Computed values

Calculations on the reaction O-H* + SiH3Me → O-SiH2Me* + H2 (first ligand exchange) on α-cristobalite SiO₂(101) with a single-silanol surface concentration of 4.9 × 10¹⁴ cm⁻² (in-plane supercell area of 1.63 nm²) with transition-state theory on HSE06-D3(BJ)//r2SCAN+rVV10 (remark: r2SCAN+rVV10 missed its lab check on barriers) yield a common logarithm of the rate coefficient in s⁻¹ for reaction from the adsorbed state at T = 300 °C of -2.7 and a common logarithm of the rate coefficient in s⁻¹ for reaction from the adsorbed state at T = 400 °C of -0.7.